DFT results

Ga DB backed by three N atoms near the interface of SiO2 with the polar faces of Al0.25Ga0.75N, 0.6 Å into the Al0.25Ga0.75N from interface 1, the metal face, (0001), of Al0.25Ga0.75N against SiO2, total charge 0, reaction: Ga• + H2O → Ga-OH + H by HISS (remark: one path at one site in one model; the released atom ends up bonded, not free; an end point may not be fully relaxed; may include a change elsewhere in the stack; the end is hardly a minimum; the products have a lower arrangement; not checked against measurements) -> energy of the final state relative to the neutral dangling bond alone and H2O in the gas 0.41 eV